Q: What does r2SCAN + Boltzmann transport with a constant mean free path give for YNi3Ga2 [P6/mmm] (at the r2SCAN equilibrium geometry) (remark: this method missed its lab check; the mean Hall coefficient's sign depends on the scattering that is assumed; so anisotropic that a polycrystal's value can lie far from the mean)?
A: The ordinary weak-field Hall coefficient at 295 K (negative if electron-like) (field along a) is -2.39 ×10⁻¹⁰ m³/C, the ordinary weak-field Hall coefficient at 295 K (negative if electron-like) (field along c) is -3.83 ×10⁻¹⁰ m³/C and the ordinary weak-field Hall coefficient at 295 K (negative if electron-like) (averaged over directions) is -2.87 ×10⁻¹⁰ m³/C.

Q: What does PBEsol + Boltzmann transport with a constant relaxation time give for Al3Ni [Pnma] (r2SCAN cell and atomic positions, with b > a > c) (remark: the same calculation in r2SCAN missed its lab check on Hall coefficients for a constant mean free path; a component's sign depends on the scattering that is assumed)?
A: The ordinary weak-field Hall coefficient at 295 K (negative if electron-like) (field along a) is 3.94 ×10⁻¹⁰ m³/C, the ordinary weak-field Hall coefficient at 295 K (negative if electron-like) (field along b) is -2.27 ×10⁻¹⁰ m³/C, the ordinary weak-field Hall coefficient at 295 K (negative if electron-like) (field along c) is 0.505 ×10⁻¹⁰ m³/C and the ordinary weak-field Hall coefficient at 295 K (negative if electron-like) (averaged over directions) is 0.725 ×10⁻¹⁰ m³/C.

Q: What does LAK + Boltzmann transport with a constant relaxation time give for rhombohedral Cu9S5 (at the r2SCAN equilibrium geometry) (remark: the same calculation in r2SCAN missed its lab check on Hall coefficients for a constant mean free path; so anisotropic that a polycrystal's value can lie far from the mean)?
A: The ordinary weak-field Hall coefficient at 295 K (negative if electron-like) (field along a) is 8.86 ×10⁻¹⁰ m³/C, the ordinary weak-field Hall coefficient at 295 K (negative if electron-like) (field along c) is 11.1 ×10⁻¹⁰ m³/C and the ordinary weak-field Hall coefficient at 295 K (negative if electron-like) (averaged over directions) is 9.62 ×10⁻¹⁰ m³/C.

Q: What does r2SCAN + Boltzmann transport with a constant relaxation time give for RuAl2 [I4/mmm] (at the r2SCAN equilibrium geometry) (remark: this method missed its lab check on Hall coefficients for a constant mean free path; its Fermi surface is small, so slight doping could change this greatly; it has a gap, or nearly one, in some functional, so may be no metal)?
A: The ordinary weak-field Hall coefficient at 295 K (negative if electron-like) (field along a) is 832 ×10⁻¹⁰ m³/C, the ordinary weak-field Hall coefficient at 295 K (negative if electron-like) (field along c) is 581 ×10⁻¹⁰ m³/C and the ordinary weak-field Hall coefficient at 295 K (negative if electron-like) (averaged over directions) is 748 ×10⁻¹⁰ m³/C.

Q: What does LAK + Boltzmann transport with a constant mean free path give for B33 ZrNi [Cmcm] (r2SCAN structure, axes a < c < b) (remark: the same calculation in r2SCAN missed its lab check; the lattice has imaginary phonons at 295 K in one or more functionals; a component's sign depends on the scattering that is assumed)?
A: The ordinary weak-field Hall coefficient at 295 K (negative if electron-like) (field along a) is -0.278 ×10⁻¹⁰ m³/C, the ordinary weak-field Hall coefficient at 295 K (negative if electron-like) (field along b) is 0.871 ×10⁻¹⁰ m³/C, the ordinary weak-field Hall coefficient at 295 K (negative if electron-like) (field along c) is -2.53 ×10⁻¹⁰ m³/C and the ordinary weak-field Hall coefficient at 295 K (negative if electron-like) (averaged over directions) is -0.647 ×10⁻¹⁰ m³/C.

Task: estimate the r2SCAN + SOC + Boltzmann transport with a constant mean free path result for SrAu2Ge2 [I4/mmm] (r2SCAN structure) (remark: the same calculation in r2SCAN missed its lab check).
Answer: ordinary weak-field Hall coefficient at 295 K (negative if electron-like) (field along a) 1.49 ×10⁻¹⁰ m³/C, ordinary weak-field Hall coefficient at 295 K (negative if electron-like) (field along c) -2.67 ×10⁻¹⁰ m³/C and ordinary weak-field Hall coefficient at 295 K (negative if electron-like) (averaged over directions) 0.106 ×10⁻¹⁰ m³/C

Q: What does HSE06 + Boltzmann transport with a constant relaxation time give for Li4Sr3Sb4 [Immm] (r2SCAN-relaxed structure, a < b < c) (remark: the same calculation in r2SCAN missed its lab check on Hall coefficients for a constant mean free path; without dispersion, so weakly bound layers or chains may lie too far apart; its Fermi surface is small, so slight doping could change this greatly; a component's sign depends on the scattering that is assumed; so anisotropic that a polycrystal's value can lie far from the mean)?
A: The ordinary weak-field Hall coefficient at 295 K (negative if electron-like) (field along a) is 116 ×10⁻¹⁰ m³/C, the ordinary weak-field Hall coefficient at 295 K (negative if electron-like) (field along b) is 449 ×10⁻¹⁰ m³/C, the ordinary weak-field Hall coefficient at 295 K (negative if electron-like) (field along c) is 201 ×10⁻¹⁰ m³/C and the ordinary weak-field Hall coefficient at 295 K (negative if electron-like) (averaged over directions) is 255 ×10⁻¹⁰ m³/C.

Task: estimate the LAK + Boltzmann transport with a constant mean free path result for BaIn2 [Imma] (r2SCAN-relaxed structure, a < b < c) (remark: the same calculation in r2SCAN missed its lab check).
Answer: ordinary weak-field Hall coefficient at 295 K (negative if electron-like) (field along a) 15.6 ×10⁻¹⁰ m³/C, ordinary weak-field Hall coefficient at 295 K (negative if electron-like) (field along b) 14.9 ×10⁻¹⁰ m³/C, ordinary weak-field Hall coefficient at 295 K (negative if electron-like) (field along c) 6.00 ×10⁻¹⁰ m³/C and ordinary weak-field Hall coefficient at 295 K (negative if electron-like) (averaged over directions) 12.2 ×10⁻¹⁰ m³/C

Q: What does HSE06 + Boltzmann transport with a constant mean free path give for MnP-type PdSi [Pnma] (at the r2SCAN equilibrium geometry, lattice constants ordered b < a < c) (remark: the same calculation in r2SCAN missed its lab check)?
A: The ordinary weak-field Hall coefficient at 295 K (negative if electron-like) (field along a) is 0.443 ×10⁻¹⁰ m³/C, the ordinary weak-field Hall coefficient at 295 K (negative if electron-like) (field along b) is -3.80 ×10⁻¹⁰ m³/C, the ordinary weak-field Hall coefficient at 295 K (negative if electron-like) (field along c) is 0.190 ×10⁻¹⁰ m³/C and the ordinary weak-field Hall coefficient at 295 K (negative if electron-like) (averaged over directions) is -1.06 ×10⁻¹⁰ m³/C.

Q: What does PBEsol + Boltzmann transport with a constant mean free path give for V3Ga2N [P4132] (at the r2SCAN equilibrium geometry) (remark: the same calculation in r2SCAN missed its lab check; a lower, magnetic state may exist; the mean Hall coefficient's sign depends on the scattering that is assumed)?
A: The ordinary weak-field Hall coefficient at 295 K (negative if electron-like) is 1.02 ×10⁻¹⁰ m³/C.

Q: What does r2SCAN + Boltzmann transport with a constant mean free path give for NiPdAs [P-62m] (at the r2SCAN equilibrium geometry) (remark: this method missed its lab check; the bands' parts of the mean Hall coefficient nearly cancel, so unequal scattering could change even its sign)?
A: The ordinary weak-field Hall coefficient at 295 K (negative if electron-like) (field along a) is 0.917 ×10⁻¹⁰ m³/C, the ordinary weak-field Hall coefficient at 295 K (negative if electron-like) (field along c) is -0.568 ×10⁻¹⁰ m³/C and the ordinary weak-field Hall coefficient at 295 K (negative if electron-like) (averaged over directions) is 0.422 ×10⁻¹⁰ m³/C.

Q: What does HSE06 + Boltzmann transport with a constant relaxation time give for B2 ScPt [Pm-3m] (r2SCAN structure) (remark: the same calculation in r2SCAN missed its lab check on Hall coefficients for a constant mean free path; the lattice has imaginary phonons at 295 K in one or more functionals)?
A: The ordinary weak-field Hall coefficient at 295 K (negative if electron-like) is 0.086 ×10⁻¹⁰ m³/C.

Task: estimate the r2SCAN + Boltzmann transport with a constant relaxation time result for ScRhSi [Pnma] (at the r2SCAN equilibrium geometry, lattice constants ordered b < a < c) (remark: this method missed its lab check on Hall coefficients for a constant mean free path; the mean Hall coefficient's sign depends on the scattering that is assumed).
Answer: ordinary weak-field Hall coefficient at 295 K (negative if electron-like) (field along a) 2.25 ×10⁻¹⁰ m³/C, ordinary weak-field Hall coefficient at 295 K (negative if electron-like) (field along b) 1.63 ×10⁻¹⁰ m³/C, ordinary weak-field Hall coefficient at 295 K (negative if electron-like) (field along c) -3.25 ×10⁻¹⁰ m³/C and ordinary weak-field Hall coefficient at 295 K (negative if electron-like) (averaged over directions) 0.213 ×10⁻¹⁰ m³/C

Task: estimate the r2SCAN + Boltzmann transport with a constant relaxation time result for LuNi4P2 [P42/mnm] (at the r2SCAN equilibrium geometry) (remark: this method missed its lab check on Hall coefficients for a constant mean free path).
Answer: ordinary weak-field Hall coefficient at 295 K (negative if electron-like) (field along a) 3.76 ×10⁻¹⁰ m³/C, ordinary weak-field Hall coefficient at 295 K (negative if electron-like) (field along c) 8.58 ×10⁻¹⁰ m³/C and ordinary weak-field Hall coefficient at 295 K (negative if electron-like) (averaged over directions) 5.37 ×10⁻¹⁰ m³/C

Task: estimate the r2SCAN + Boltzmann transport with a constant mean free path result for B32 NaTl (at the r2SCAN equilibrium geometry) (remark: this method missed its lab check; the lattice has imaginary phonons at 295 K in one or more functionals).
Answer: ordinary weak-field Hall coefficient at 295 K (negative if electron-like) -8.62 ×10⁻¹⁰ m³/C

Task: estimate the HSE06 + Boltzmann transport with a constant mean free path result for ScPtP [Pnma] (r2SCAN structure, axes b < a < c) (remark: the same calculation in r2SCAN missed its lab check; its Fermi surface is small, so slight doping could change this greatly).
Answer: ordinary weak-field Hall coefficient at 295 K (negative if electron-like) (field along a) 36.1 ×10⁻¹⁰ m³/C, ordinary weak-field Hall coefficient at 295 K (negative if electron-like) (field along b) 16.7 ×10⁻¹⁰ m³/C, ordinary weak-field Hall coefficient at 295 K (negative if electron-like) (field along c) -55.6 ×10⁻¹⁰ m³/C and ordinary weak-field Hall coefficient at 295 K (negative if electron-like) (averaged over directions) -0.953 ×10⁻¹⁰ m³/C

Task: estimate the r2SCAN + Boltzmann transport with a constant relaxation time result for La3Ga [Pm-3m] (at the r2SCAN equilibrium geometry) (remark: this method missed its lab check on Hall coefficients for a constant mean free path; the lattice has imaginary phonons at 295 K in one or more functionals).
Answer: ordinary weak-field Hall coefficient at 295 K (negative if electron-like) -1.05 ×10⁻¹⁰ m³/C

Q: What does PBEsol + Boltzmann transport with a constant mean free path give for Li2AuGe [F-43m] (at the r2SCAN equilibrium geometry) (remark: the same calculation in r2SCAN missed its lab check)?
A: The ordinary weak-field Hall coefficient at 295 K (negative if electron-like) is 1.95 ×10⁻¹⁰ m³/C.

Q: What does PBEsol + Boltzmann transport with a constant relaxation time give for K2SnBi [Pbcm] (r2SCAN cell and atomic positions, with b > a > c) (remark: the same calculation in r2SCAN missed its lab check on Hall coefficients for a constant mean free path; without dispersion, so weakly bound layers or chains may lie too far apart; a component's sign depends on the scattering that is assumed; so anisotropic that a polycrystal's value can lie far from the mean)?
A: The ordinary weak-field Hall coefficient at 295 K (negative if electron-like) (field along a) is -11.9 ×10⁻¹⁰ m³/C, the ordinary weak-field Hall coefficient at 295 K (negative if electron-like) (field along b) is 17.8 ×10⁻¹⁰ m³/C, the ordinary weak-field Hall coefficient at 295 K (negative if electron-like) (field along c) is -156 ×10⁻¹⁰ m³/C and the ordinary weak-field Hall coefficient at 295 K (negative if electron-like) (averaged over directions) is -50.0 ×10⁻¹⁰ m³/C.

Task: estimate the PBEsol + Boltzmann transport with a constant mean free path result for Zr5Te4 [I4/m] (at the r2SCAN equilibrium geometry) (remark: the same calculation in r2SCAN missed its lab check; a component's sign depends on the scattering that is assumed).
Answer: ordinary weak-field Hall coefficient at 295 K (negative if electron-like) (field along a) 0.528 ×10⁻¹⁰ m³/C, ordinary weak-field Hall coefficient at 295 K (negative if electron-like) (field along c) 5.45 ×10⁻¹⁰ m³/C and ordinary weak-field Hall coefficient at 295 K (negative if electron-like) (averaged over directions) 2.17 ×10⁻¹⁰ m³/C

Task: estimate the r2SCAN + Boltzmann transport with a constant mean free path result for C40 VSi2 [P6222] (r2SCAN structure) (remark: this method missed its lab check; the bands' parts of the mean Hall coefficient nearly cancel, so unequal scattering could change even its sign).
Answer: ordinary weak-field Hall coefficient at 295 K (negative if electron-like) (field along a) -1.30 ×10⁻¹⁰ m³/C, ordinary weak-field Hall coefficient at 295 K (negative if electron-like) (field along c) 1.19 ×10⁻¹⁰ m³/C and ordinary weak-field Hall coefficient at 295 K (negative if electron-like) (averaged over directions) -0.469 ×10⁻¹⁰ m³/C

Q: What does r2SCAN + SOC + Boltzmann transport with a constant relaxation time give for Ni3Sn [P63/mmc] (r2SCAN structure) (remark: the same calculation in r2SCAN missed its lab check on Hall coefficients for a constant mean free path; the mean Hall coefficient's sign depends on the scattering that is assumed; so anisotropic that a polycrystal's value can lie far from the mean)?
A: The ordinary weak-field Hall coefficient at 295 K (negative if electron-like) (field along a) is 0.228 ×10⁻¹⁰ m³/C, the ordinary weak-field Hall coefficient at 295 K (negative if electron-like) (field along c) is -1.93 ×10⁻¹⁰ m³/C and the ordinary weak-field Hall coefficient at 295 K (negative if electron-like) (averaged over directions) is -0.492 ×10⁻¹⁰ m³/C.

Task: estimate the r2SCAN + SOC + Boltzmann transport with a constant relaxation time result for LuIrSi [Pnma] (at the r2SCAN equilibrium geometry, lattice constants ordered b < a < c) (remark: the same calculation in r2SCAN missed its lab check on Hall coefficients for a constant mean free path; the mean Hall coefficient's sign depends on the scattering that is assumed).
Answer: ordinary weak-field Hall coefficient at 295 K (negative if electron-like) (field along a) 6.11 ×10⁻¹⁰ m³/C, ordinary weak-field Hall coefficient at 295 K (negative if electron-like) (field along b) 2.26 ×10⁻¹⁰ m³/C, ordinary weak-field Hall coefficient at 295 K (negative if electron-like) (field along c) -3.94 ×10⁻¹⁰ m³/C and ordinary weak-field Hall coefficient at 295 K (negative if electron-like) (averaged over directions) 1.48 ×10⁻¹⁰ m³/C

Task: estimate the HSE06 + Boltzmann transport with a constant relaxation time result for YAuAl [Pnma] (r2SCAN structure, axes b < a < c) (remark: the same calculation in r2SCAN missed its lab check on Hall coefficients for a constant mean free path; a component's sign depends on the scattering that is assumed; so anisotropic that a polycrystal's value can lie far from the mean).
Answer: ordinary weak-field Hall coefficient at 295 K (negative if electron-like) (field along a) 7.13 ×10⁻¹⁰ m³/C, ordinary weak-field Hall coefficient at 295 K (negative if electron-like) (field along b) 0.194 ×10⁻¹⁰ m³/C, ordinary weak-field Hall coefficient at 295 K (negative if electron-like) (field along c) 2.96 ×10⁻¹⁰ m³/C and ordinary weak-field Hall coefficient at 295 K (negative if electron-like) (averaged over directions) 3.43 ×10⁻¹⁰ m³/C

Task: estimate the r2SCAN + Boltzmann transport with a constant mean free path result for La2MgCu2 [P4/mbm] (r2SCAN structure) (remark: this method missed its lab check).
Answer: ordinary weak-field Hall coefficient at 295 K (negative if electron-like) (field along a) -1.09 ×10⁻¹⁰ m³/C, ordinary weak-field Hall coefficient at 295 K (negative if electron-like) (field along c) -3.00 ×10⁻¹⁰ m³/C and ordinary weak-field Hall coefficient at 295 K (negative if electron-like) (averaged over directions) -1.73 ×10⁻¹⁰ m³/C

Task: estimate the LAK + Boltzmann transport with a constant relaxation time result for NiGa5 [I4/mcm] (at the r2SCAN equilibrium geometry) (remark: the same calculation in r2SCAN missed its lab check on Hall coefficients for a constant mean free path; the mean Hall coefficient's sign depends on the scattering that is assumed; so anisotropic that a polycrystal's value can lie far from the mean).
Answer: ordinary weak-field Hall coefficient at 295 K (negative if electron-like) (field along a) 3.97 ×10⁻¹⁰ m³/C, ordinary weak-field Hall coefficient at 295 K (negative if electron-like) (field along c) 2.35 ×10⁻¹⁰ m³/C and ordinary weak-field Hall coefficient at 295 K (negative if electron-like) (averaged over directions) 3.43 ×10⁻¹⁰ m³/C

Q: What does PBEsol + Boltzmann transport with a constant mean free path give for L12 TiPd3 [Pm-3m] (at the r2SCAN equilibrium geometry) (remark: the same calculation in r2SCAN missed its lab check; the mean Hall coefficient's sign depends on the scattering that is assumed)?
A: The ordinary weak-field Hall coefficient at 295 K (negative if electron-like) is -12.0 ×10⁻¹⁰ m³/C.

Q: What does PBEsol + Boltzmann transport with a constant relaxation time give for Y3Tl5 [Cmcm] (at the r2SCAN equilibrium geometry, lattice constants ordered b < a < c) (remark: the same calculation in r2SCAN missed its lab check on Hall coefficients for a constant mean free path; a component's sign depends on the scattering that is assumed)?
A: The ordinary weak-field Hall coefficient at 295 K (negative if electron-like) (field along a) is -0.226 ×10⁻¹⁰ m³/C, the ordinary weak-field Hall coefficient at 295 K (negative if electron-like) (field along b) is -8.03 ×10⁻¹⁰ m³/C, the ordinary weak-field Hall coefficient at 295 K (negative if electron-like) (field along c) is -7.10 ×10⁻¹⁰ m³/C and the ordinary weak-field Hall coefficient at 295 K (negative if electron-like) (averaged over directions) is -5.12 ×10⁻¹⁰ m³/C.

Task: estimate the PBEsol + Boltzmann transport with a constant relaxation time result for Ca2Hg [Pnma] (r2SCAN structure, axes b < a < c) (remark: the same calculation in r2SCAN missed its lab check on Hall coefficients for a constant mean free path; so anisotropic that a polycrystal's value can lie far from the mean).
Answer: ordinary weak-field Hall coefficient at 295 K (negative if electron-like) (field along a) -7.46 ×10⁻¹⁰ m³/C, ordinary weak-field Hall coefficient at 295 K (negative if electron-like) (field along b) -11.0 ×10⁻¹⁰ m³/C, ordinary weak-field Hall coefficient at 295 K (negative if electron-like) (field along c) -6.59 ×10⁻¹⁰ m³/C and ordinary weak-field Hall coefficient at 295 K (negative if electron-like) (averaged over directions) -8.35 ×10⁻¹⁰ m³/C

Task: estimate the LAK + Boltzmann transport with a constant relaxation time result for BaAu2In2 [Pnma] (at the r2SCAN equilibrium geometry, lattice constants ordered b < a < c) (remark: the same calculation in r2SCAN missed its lab check on Hall coefficients for a constant mean free path; so anisotropic that a polycrystal's value can lie far from the mean).
Answer: ordinary weak-field Hall coefficient at 295 K (negative if electron-like) (field along a) 3.53 ×10⁻¹⁰ m³/C, ordinary weak-field Hall coefficient at 295 K (negative if electron-like) (field along b) 8.86 ×10⁻¹⁰ m³/C, ordinary weak-field Hall coefficient at 295 K (negative if electron-like) (field along c) 4.24 ×10⁻¹⁰ m³/C and ordinary weak-field Hall coefficient at 295 K (negative if electron-like) (averaged over directions) 5.54 ×10⁻¹⁰ m³/C

Task: estimate the HSE06 + Boltzmann transport with a constant mean free path result for Y2Ni12P7 [P-6] (r2SCAN structure) (remark: the same calculation in r2SCAN missed its lab check; so anisotropic that a polycrystal's value can lie far from the mean).
Answer: ordinary weak-field Hall coefficient at 295 K (negative if electron-like) (field along a) 4.23 ×10⁻¹⁰ m³/C, ordinary weak-field Hall coefficient at 295 K (negative if electron-like) (field along c) -2.67 ×10⁻¹⁰ m³/C and ordinary weak-field Hall coefficient at 295 K (negative if electron-like) (averaged over directions) 1.93 ×10⁻¹⁰ m³/C

Task: estimate the HSE06 + Boltzmann transport with a constant relaxation time result for A15 Mo3Ga [Pm-3n] (r2SCAN structure) (remark: the same calculation in r2SCAN missed its lab check on Hall coefficients for a constant mean free path).
Answer: ordinary weak-field Hall coefficient at 295 K (negative if electron-like) -1.11 ×10⁻¹⁰ m³/C